Formula & Case & Functional & Remark & Result \\
\hline
pristine wurtzite ZnO(10-10) & ligand transfer O* + COCl2 → O-COCl* + Cl*, which hands Cl to a top Zn atom (originally bonded to 3 O), 1.34 nm² slab cell & HSE06-D3(BJ)//r²SCAN+rVV10 & not checked against measurements & adsorption energy before reaction (negative if bound) -0.78 eV; energy of the product relative to the separated reactants -3.14 eV \\
clean Si(001)-2×1, with one Ge atom just under the site & reaction GeH4(g) → GeH3* + H* (dissociative adsorption) at the two atoms of one dimer (bare Si and bare Si), 2.36 nm² cell & HSE06-D3(BJ)//r²SCAN+rVV10 & not checked against measurements & adsorption energy before reaction (negative if bound) -0.55 eV; E(product) − E(separated reactants) -2.47 eV \\
α-cristobalite SiO2(101) surface with 4.9 single silanols/nm² & etch step (*O)3Si(NH2) + HCl(g) → (*O)3SiCl + NH3(g) (HCl replacing NH2), A_cell = 1.63 nm² & RPBE//r²SCAN+rVV10 & not checked against measurements; a lower adsorbed state, with the proton already passed, may exist & reactant adsorption energy (negative if bound) -0.17 eV \\
Si(111):H with one H per top Si & etch step (*Si)SiCl3 + HCl(g) → *SiH + SiCl4(g) (HCl breaking the last Si-Si back bond; once the site has reacted with 2 HCl), 1.15 nm² slab cell & ωB97M-V//r²SCAN+rVV10 with a CCSD(T) cluster correction & not checked against measurements & adsorption energy before reaction (negative if bound) -0.18 eV \\